First-principles data

Formula	System	Theory	Remark	¹⁷O C_Q [MHz]	Quadrupolar asymmetry
amorphous InGaZnO₄ (a-InGaZnO₄)	O atom (bonded to 1 Ga and 2 Zn; 2.72 Å from the defect) at interstitial H (charge -1; as H on metal; nearest metals Ga at 1.6 Å, Zn at 2.9 Å, Ga at 3.2 Å, In at 3.2 Å and Ga at 3.3 Å)	r2SCAN meta-GGA	such values missed their lab check; a learned potential made the glass; usually not the lowest form at this charge	5.39	0.22